First-principles data

## WSTe (P-6m2), P3m1 order with 30% unlike pairs
SCAN results
remark: doubtful: it includes the strain energy of another functional's geometry
relative energy vs. the P3̄m1 ordering with 10% heteroatomic pairs: 3.099 meV/atom